When gaseous Y(OMe)3 (name: trimethoxoyttrium) is calculated with binary-encounter-Bethe (BEB) theory on Hartree-Fock orbitals with an ωB97M-V threshold (remark: not checked against measurements; its ionization threshold is unsure; Hartree-Fock's electronic state may differ from DFT's), the electron-impact ionisation rate coefficient for Maxwellian electrons at kT = 2 eV is 4.2e-16 m³/s, the electron-impact ionisation rate coefficient for Maxwellian electrons at kT = 3 eV is 3.3e-15 m³/s, the electron-impact ionisation rate coefficient for Maxwellian electrons at kT = 5 eV is 2.1e-14 m³/s and the electron-impact ionisation rate coefficient for Maxwellian electrons at kT = 10 eV is 1.1e-13 m³/s.
We ran binary-encounter-Bethe (BEB) theory on Hartree-Fock orbitals with an ωB97M-V threshold on gaseous Zr(NMe2)2(OH) (name: bis(dimethylamido)(hydroxo)zirconium) (remark: not checked against measurements; Hartree-Fock's electronic state may differ from DFT's) and found that its electron-impact ionisation rate coefficient for Maxwellian electrons at kT = 2 eV is 1.9e-15 m³/s, its electron-impact ionisation rate coefficient for Maxwellian electrons at kT = 3 eV is 8.5e-15 m³/s, its electron-impact ionisation rate coefficient for Maxwellian electrons at kT = 5 eV is 3.8e-14 m³/s and its electron-impact ionisation rate coefficient for Maxwellian electrons at kT = 10 eV is 1.6e-13 m³/s.
We ran binary-encounter-Bethe (BEB) theory on Hartree-Fock orbitals with an ωB97M-V threshold on gaseous RhCp(N2) (name: (cyclopentadienyl)(dinitrogen)rhodium) (remark: not checked against measurements; Hartree-Fock's electronic state may differ from DFT's; a ground state's spin is unsure) and found that its electron-impact ionisation rate coefficient for Maxwellian electrons at kT = 2 eV is 1.3e-15 m³/s, its electron-impact ionisation rate coefficient for Maxwellian electrons at kT = 3 eV is 6.7e-15 m³/s, its electron-impact ionisation rate coefficient for Maxwellian electrons at kT = 5 eV is 3.2e-14 m³/s and its electron-impact ionisation rate coefficient for Maxwellian electrons at kT = 10 eV is 1.4e-13 m³/s.
When gaseous TiCp2Cl (name: chlorobis(cyclopentadienyl)titanium) is calculated with binary-encounter-Bethe (BEB) theory on Hartree-Fock orbitals with an ωB97M-V threshold (remark: not checked against measurements; Hartree-Fock's electronic state may differ from DFT's), the electron-impact ionisation rate coefficient for Maxwellian electrons at kT = 2 eV is 1.5e-15 m³/s, the electron-impact ionisation rate coefficient for Maxwellian electrons at kT = 3 eV is 8.8e-15 m³/s, the electron-impact ionisation rate coefficient for Maxwellian electrons at kT = 5 eV is 4.6e-14 m³/s and the electron-impact ionisation rate coefficient for Maxwellian electrons at kT = 10 eV is 2.1e-13 m³/s.
When gaseous Hf(NCO) (name: (isocyanato)hafnium) is calculated with binary-encounter-Bethe (BEB) theory on Hartree-Fock orbitals with an ωB97M-V threshold (remark: not checked against measurements; its ionization threshold is unsure; Hartree-Fock's electronic state may differ from DFT's), the electron-impact ionisation rate coefficient for Maxwellian electrons at kT = 2 eV is 1.4e-15 m³/s, the electron-impact ionisation rate coefficient for Maxwellian electrons at kT = 3 eV is 6.6e-15 m³/s, the electron-impact ionisation rate coefficient for Maxwellian electrons at kT = 5 eV is 2.6e-14 m³/s and the electron-impact ionisation rate coefficient for Maxwellian electrons at kT = 10 eV is 9.3e-14 m³/s.
When gaseous SiMe3(OEt) (name: ethoxytrimethylsilane) is calculated with binary-encounter-Bethe (BEB) theory on Hartree-Fock orbitals with an ωB97M-V threshold (remark: not checked against measurements), the electron-impact ionisation rate coefficient for Maxwellian electrons at kT = 2 eV is 2.7e-16 m³/s, the electron-impact ionisation rate coefficient for Maxwellian electrons at kT = 3 eV is 2.6e-15 m³/s, the electron-impact ionisation rate coefficient for Maxwellian electrons at kT = 5 eV is 1.9e-14 m³/s and the electron-impact ionisation rate coefficient for Maxwellian electrons at kT = 10 eV is 1.1e-13 m³/s.
We ran binary-encounter-Bethe (BEB) theory on Hartree-Fock orbitals with an ωB97M-V threshold on gaseous SiF2Cl (name: chlorodifluorosilyl radical) (remark: not checked against measurements) and found that its electron-impact ionisation rate coefficient for Maxwellian electrons at kT = 2 eV is 9.7e-17 m³/s, its electron-impact ionisation rate coefficient for Maxwellian electrons at kT = 3 eV is 8.7e-16 m³/s, its electron-impact ionisation rate coefficient for Maxwellian electrons at kT = 5 eV is 6.5e-15 m³/s and its electron-impact ionisation rate coefficient for Maxwellian electrons at kT = 10 eV is 3.9e-14 m³/s.
We ran binary-encounter-Bethe (BEB) theory on Hartree-Fock orbitals with an ωB97M-V threshold on gaseous AlCl2(OH2) (name: aquadichloroaluminium) (remark: not checked against measurements) and found that its electron-impact ionisation rate coefficient for Maxwellian electrons at kT = 2 eV is 5.8e-16 m³/s, its electron-impact ionisation rate coefficient for Maxwellian electrons at kT = 3 eV is 3.5e-15 m³/s, its electron-impact ionisation rate coefficient for Maxwellian electrons at kT = 5 eV is 1.9e-14 m³/s and its electron-impact ionisation rate coefficient for Maxwellian electrons at kT = 10 eV is 8.9e-14 m³/s.
We ran binary-encounter-Bethe (BEB) theory on Hartree-Fock orbitals with an ωB97M-V threshold on gaseous [LiH]2 (name: lithium hydride dimer) (remark: not checked against measurements) and found that its electron-impact ionisation rate coefficient for Maxwellian electrons at kT = 2 eV is 7.3e-16 m³/s, its electron-impact ionisation rate coefficient for Maxwellian electrons at kT = 3 eV is 4.1e-15 m³/s, its electron-impact ionisation rate coefficient for Maxwellian electrons at kT = 5 eV is 1.8e-14 m³/s and its electron-impact ionisation rate coefficient for Maxwellian electrons at kT = 10 eV is 6.3e-14 m³/s.
When gaseous InEt2Cl (name: chlorodiethylindium) is calculated with binary-encounter-Bethe (BEB) theory on Hartree-Fock orbitals with an ωB97M-V threshold (remark: not checked against measurements), the electron-impact ionisation rate coefficient for Maxwellian electrons at kT = 2 eV is 4.4e-16 m³/s, the electron-impact ionisation rate coefficient for Maxwellian electrons at kT = 3 eV is 3.6e-15 m³/s, the electron-impact ionisation rate coefficient for Maxwellian electrons at kT = 5 eV is 2.4e-14 m³/s and the electron-impact ionisation rate coefficient for Maxwellian electrons at kT = 10 eV is 1.3e-13 m³/s.
When gaseous Rh(acac)(C2H4) (name: (acetylacetonato)(ethylene)rhodium) is calculated with binary-encounter-Bethe (BEB) theory on Hartree-Fock orbitals with an ωB97M-V threshold (remark: not checked against measurements; Hartree-Fock's electronic state may differ from DFT's), the electron-impact ionisation rate coefficient for Maxwellian electrons at kT = 2 eV is 1.1e-15 m³/s, the electron-impact ionisation rate coefficient for Maxwellian electrons at kT = 3 eV is 6.4e-15 m³/s, the electron-impact ionisation rate coefficient for Maxwellian electrons at kT = 5 eV is 3.5e-14 m³/s and the electron-impact ionisation rate coefficient for Maxwellian electrons at kT = 10 eV is 1.7e-13 m³/s.
We ran binary-encounter-Bethe (BEB) theory on Hartree-Fock orbitals with an ωB97M-V threshold on gaseous Al(OiPr)2 (name: diisopropoxoaluminium) (remark: not checked against measurements) and found that its electron-impact ionisation rate coefficient for Maxwellian electrons at kT = 2 eV is 5.7e-16 m³/s, its electron-impact ionisation rate coefficient for Maxwellian electrons at kT = 3 eV is 4e-15 m³/s, its electron-impact ionisation rate coefficient for Maxwellian electrons at kT = 5 eV is 2.5e-14 m³/s and its electron-impact ionisation rate coefficient for Maxwellian electrons at kT = 10 eV is 1.4e-13 m³/s.
We ran binary-encounter-Bethe (BEB) theory on Hartree-Fock orbitals with an ωB97M-V threshold on gaseous TaCl2 (name: tantalum dichloride) (remark: not checked against measurements; Hartree-Fock's electronic state may differ from DFT's; a ground state's spin is unsure) and found that its electron-impact ionisation rate coefficient for Maxwellian electrons at kT = 2 eV is 7.2e-16 m³/s, its electron-impact ionisation rate coefficient for Maxwellian electrons at kT = 3 eV is 4.3e-15 m³/s, its electron-impact ionisation rate coefficient for Maxwellian electrons at kT = 5 eV is 2.3e-14 m³/s and its electron-impact ionisation rate coefficient for Maxwellian electrons at kT = 10 eV is 9.8e-14 m³/s.
When gaseous AlH(OH)2 (name: hydridodihydroxoaluminium) is calculated with binary-encounter-Bethe (BEB) theory on Hartree-Fock orbitals with an ωB97M-V threshold (remark: not checked against measurements), the electron-impact ionisation rate coefficient for Maxwellian electrons at kT = 2 eV is 7.2e-17 m³/s, the electron-impact ionisation rate coefficient for Maxwellian electrons at kT = 3 eV is 7.9e-16 m³/s, the electron-impact ionisation rate coefficient for Maxwellian electrons at kT = 5 eV is 6.4e-15 m³/s and the electron-impact ionisation rate coefficient for Maxwellian electrons at kT = 10 eV is 3.9e-14 m³/s.
When gaseous W(CO)(NO) (name: carbonyl(nitrosyl)tungsten) is calculated with binary-encounter-Bethe (BEB) theory on Hartree-Fock orbitals with an ωB97M-V threshold (remark: not checked against measurements; Hartree-Fock's electronic state may differ from DFT's), the electron-impact ionisation rate coefficient for Maxwellian electrons at kT = 2 eV is 5.9e-16 m³/s, the electron-impact ionisation rate coefficient for Maxwellian electrons at kT = 3 eV is 3.5e-15 m³/s, the electron-impact ionisation rate coefficient for Maxwellian electrons at kT = 5 eV is 1.8e-14 m³/s and the electron-impact ionisation rate coefficient for Maxwellian electrons at kT = 10 eV is 8e-14 m³/s.
We ran binary-encounter-Bethe (BEB) theory on Hartree-Fock orbitals with an ωB97M-V threshold on gaseous Nb(SH)4 (name: tetrakis(sulfanyl)niobium) (remark: not checked against measurements; Hartree-Fock's electronic state may differ from DFT's) and found that its electron-impact ionisation rate coefficient for Maxwellian electrons at kT = 2 eV is 7.7e-16 m³/s, its electron-impact ionisation rate coefficient for Maxwellian electrons at kT = 3 eV is 5.6e-15 m³/s, its electron-impact ionisation rate coefficient for Maxwellian electrons at kT = 5 eV is 3.3e-14 m³/s and its electron-impact ionisation rate coefficient for Maxwellian electrons at kT = 10 eV is 1.6e-13 m³/s.
We ran binary-encounter-Bethe (BEB) theory on Hartree-Fock orbitals with an ωB97M-V threshold on gaseous CuCp(PH3) (name: (cyclopentadienyl)(phosphine)copper) (remark: not checked against measurements; Hartree-Fock's electronic state may differ from DFT's) and found that its electron-impact ionisation rate coefficient for Maxwellian electrons at kT = 2 eV is 1.2e-15 m³/s, its electron-impact ionisation rate coefficient for Maxwellian electrons at kT = 3 eV is 6.1e-15 m³/s, its electron-impact ionisation rate coefficient for Maxwellian electrons at kT = 5 eV is 2.8e-14 m³/s and its electron-impact ionisation rate coefficient for Maxwellian electrons at kT = 10 eV is 1.2e-13 m³/s.
We ran binary-encounter-Bethe (BEB) theory on Hartree-Fock orbitals with an ωB97M-V threshold on gaseous BMe2Et (name: ethyldimethylborane) (remark: not checked against measurements) and found that its electron-impact ionisation rate coefficient for Maxwellian electrons at kT = 2 eV is 1.9e-16 m³/s, its electron-impact ionisation rate coefficient for Maxwellian electrons at kT = 3 eV is 1.9e-15 m³/s, its electron-impact ionisation rate coefficient for Maxwellian electrons at kT = 5 eV is 1.5e-14 m³/s and its electron-impact ionisation rate coefficient for Maxwellian electrons at kT = 10 eV is 8.6e-14 m³/s.
We ran binary-encounter-Bethe (BEB) theory on Hartree-Fock orbitals with an ωB97M-V threshold on gaseous SnCl3(NHtBu) (name: (tert-butylamido)trichlorotin) (remark: not checked against measurements) and found that its electron-impact ionisation rate coefficient for Maxwellian electrons at kT = 2 eV is 3.5e-16 m³/s, its electron-impact ionisation rate coefficient for Maxwellian electrons at kT = 3 eV is 3.4e-15 m³/s, its electron-impact ionisation rate coefficient for Maxwellian electrons at kT = 5 eV is 2.6e-14 m³/s and its electron-impact ionisation rate coefficient for Maxwellian electrons at kT = 10 eV is 1.5e-13 m³/s.
We ran binary-encounter-Bethe (BEB) theory on Hartree-Fock orbitals with an ωB97M-V threshold on gaseous NbI (name: niobium monoiodide) (remark: not checked against measurements; Hartree-Fock's electronic state may differ from DFT's) and found that its electron-impact ionisation rate coefficient for Maxwellian electrons at kT = 2 eV is 1.3e-15 m³/s, its electron-impact ionisation rate coefficient for Maxwellian electrons at kT = 3 eV is 7.3e-15 m³/s, its electron-impact ionisation rate coefficient for Maxwellian electrons at kT = 5 eV is 3.3e-14 m³/s and its electron-impact ionisation rate coefficient for Maxwellian electrons at kT = 10 eV is 1.2e-13 m³/s.
We ran binary-encounter-Bethe (BEB) theory on Hartree-Fock orbitals with an ωB97M-V threshold on gaseous GaCpCl2 (name: dichloro(cyclopentadienyl)gallium) (remark: not checked against measurements) and found that its electron-impact ionisation rate coefficient for Maxwellian electrons at kT = 2 eV is 4.9e-16 m³/s, its electron-impact ionisation rate coefficient for Maxwellian electrons at kT = 3 eV is 3.9e-15 m³/s, its electron-impact ionisation rate coefficient for Maxwellian electrons at kT = 5 eV is 2.5e-14 m³/s and its electron-impact ionisation rate coefficient for Maxwellian electrons at kT = 10 eV is 1.3e-13 m³/s.
When gaseous B(tBu)Cl2 (name: (tert-butyl)dichloroborane) is calculated with binary-encounter-Bethe (BEB) theory on Hartree-Fock orbitals with an ωB97M-V threshold (remark: not checked against measurements), the electron-impact ionisation rate coefficient for Maxwellian electrons at kT = 2 eV is 2.2e-16 m³/s, the electron-impact ionisation rate coefficient for Maxwellian electrons at kT = 3 eV is 2.4e-15 m³/s, the electron-impact ionisation rate coefficient for Maxwellian electrons at kT = 5 eV is 1.9e-14 m³/s and the electron-impact ionisation rate coefficient for Maxwellian electrons at kT = 10 eV is 1.1e-13 m³/s.
When gaseous InCl3(NCMe) (name: (acetonitrile)trichloroindium) is calculated with binary-encounter-Bethe (BEB) theory on Hartree-Fock orbitals with an ωB97M-V threshold (remark: not checked against measurements), the electron-impact ionisation rate coefficient for Maxwellian electrons at kT = 2 eV is 3.9e-16 m³/s, the electron-impact ionisation rate coefficient for Maxwellian electrons at kT = 3 eV is 3.6e-15 m³/s, the electron-impact ionisation rate coefficient for Maxwellian electrons at kT = 5 eV is 2.5e-14 m³/s and the electron-impact ionisation rate coefficient for Maxwellian electrons at kT = 10 eV is 1.3e-13 m³/s.
We ran binary-encounter-Bethe (BEB) theory on Hartree-Fock orbitals with an ωB97M-V threshold on gaseous Si(NMe2)(OEt) (name: (dimethylamido)(ethoxo)silicon) (remark: not checked against measurements) and found that its electron-impact ionisation rate coefficient for Maxwellian electrons at kT = 2 eV is 5.6e-16 m³/s, its electron-impact ionisation rate coefficient for Maxwellian electrons at kT = 3 eV is 3.9e-15 m³/s, its electron-impact ionisation rate coefficient for Maxwellian electrons at kT = 5 eV is 2.3e-14 m³/s and its electron-impact ionisation rate coefficient for Maxwellian electrons at kT = 10 eV is 1.2e-13 m³/s.
When gaseous SiH3(NC4H8) (name: (pyrrolidino)silane) is calculated with binary-encounter-Bethe (BEB) theory on Hartree-Fock orbitals with an ωB97M-V threshold (remark: not checked against measurements), the electron-impact ionisation rate coefficient for Maxwellian electrons at kT = 2 eV is 4.2e-16 m³/s, the electron-impact ionisation rate coefficient for Maxwellian electrons at kT = 3 eV is 3.1e-15 m³/s, the electron-impact ionisation rate coefficient for Maxwellian electrons at kT = 5 eV is 2e-14 m³/s and the electron-impact ionisation rate coefficient for Maxwellian electrons at kT = 10 eV is 1.1e-13 m³/s.
When gaseous WO2S (name: dioxosulfidotungsten) is calculated with binary-encounter-Bethe (BEB) theory on Hartree-Fock orbitals with an ωB97M-V threshold (remark: not checked against measurements; Hartree-Fock's electronic state may differ from DFT's), the electron-impact ionisation rate coefficient for Maxwellian electrons at kT = 2 eV is 2.6e-16 m³/s, the electron-impact ionisation rate coefficient for Maxwellian electrons at kT = 3 eV is 2.1e-15 m³/s, the electron-impact ionisation rate coefficient for Maxwellian electrons at kT = 5 eV is 1.4e-14 m³/s and the electron-impact ionisation rate coefficient for Maxwellian electrons at kT = 10 eV is 7.1e-14 m³/s.
We ran binary-encounter-Bethe (BEB) theory on Hartree-Fock orbitals with an ωB97M-V threshold on gaseous MoO2F2 (name: difluorodioxomolybdenum) (remark: not checked against measurements; Hartree-Fock's electronic state may differ from DFT's) and found that its electron-impact ionisation rate coefficient for Maxwellian electrons at kT = 2 eV is 2.5e-17 m³/s, its electron-impact ionisation rate coefficient for Maxwellian electrons at kT = 3 eV is 3.6e-16 m³/s, its electron-impact ionisation rate coefficient for Maxwellian electrons at kT = 5 eV is 3.9e-15 m³/s and its electron-impact ionisation rate coefficient for Maxwellian electrons at kT = 10 eV is 3.1e-14 m³/s.
When gaseous SnHI (name: hydridoiodotin) is calculated with binary-encounter-Bethe (BEB) theory on Hartree-Fock orbitals with an ωB97M-V threshold (remark: not checked against measurements), the electron-impact ionisation rate coefficient for Maxwellian electrons at kT = 2 eV is 7.8e-16 m³/s, the electron-impact ionisation rate coefficient for Maxwellian electrons at kT = 3 eV is 5.1e-15 m³/s, the electron-impact ionisation rate coefficient for Maxwellian electrons at kT = 5 eV is 2.6e-14 m³/s and the electron-impact ionisation rate coefficient for Maxwellian electrons at kT = 10 eV is 1e-13 m³/s.
When gaseous BMe2 (name: dimethylboron) is calculated with binary-encounter-Bethe (BEB) theory on Hartree-Fock orbitals with an ωB97M-V threshold (remark: not checked against measurements), the electron-impact ionisation rate coefficient for Maxwellian electrons at kT = 2 eV is 5.2e-16 m³/s, the electron-impact ionisation rate coefficient for Maxwellian electrons at kT = 3 eV is 2.7e-15 m³/s, the electron-impact ionisation rate coefficient for Maxwellian electrons at kT = 5 eV is 1.3e-14 m³/s and the electron-impact ionisation rate coefficient for Maxwellian electrons at kT = 10 eV is 6e-14 m³/s.
When gaseous Bi(OH)3 (name: trihydroxobismuth) is calculated with binary-encounter-Bethe (BEB) theory on Hartree-Fock orbitals with an ωB97M-V threshold (remark: not checked against measurements), the electron-impact ionisation rate coefficient for Maxwellian electrons at kT = 2 eV is 1.2e-16 m³/s, the electron-impact ionisation rate coefficient for Maxwellian electrons at kT = 3 eV is 1.2e-15 m³/s, the electron-impact ionisation rate coefficient for Maxwellian electrons at kT = 5 eV is 9e-15 m³/s and the electron-impact ionisation rate coefficient for Maxwellian electrons at kT = 10 eV is 5.3e-14 m³/s.
We ran binary-encounter-Bethe (BEB) theory on Hartree-Fock orbitals with an ωB97M-V threshold on gaseous Pd(CO)4 (name: tetracarbonylpalladium) (remark: not checked against measurements; Hartree-Fock's electronic state may differ from DFT's) and found that its electron-impact ionisation rate coefficient for Maxwellian electrons at kT = 2 eV is 4.7e-16 m³/s, its electron-impact ionisation rate coefficient for Maxwellian electrons at kT = 3 eV is 3.1e-15 m³/s, its electron-impact ionisation rate coefficient for Maxwellian electrons at kT = 5 eV is 1.8e-14 m³/s and its electron-impact ionisation rate coefficient for Maxwellian electrons at kT = 10 eV is 9.2e-14 m³/s.
When gaseous GaMe(Me-amd) (name: (N,N'-dimethylacetamidinato)(methyl)gallium) is calculated with binary-encounter-Bethe (BEB) theory on Hartree-Fock orbitals with an ωB97M-V threshold (remark: not checked against measurements), the electron-impact ionisation rate coefficient for Maxwellian electrons at kT = 2 eV is 1.2e-15 m³/s, the electron-impact ionisation rate coefficient for Maxwellian electrons at kT = 3 eV is 6.2e-15 m³/s, the electron-impact ionisation rate coefficient for Maxwellian electrons at kT = 5 eV is 3.1e-14 m³/s and the electron-impact ionisation rate coefficient for Maxwellian electrons at kT = 10 eV is 1.4e-13 m³/s.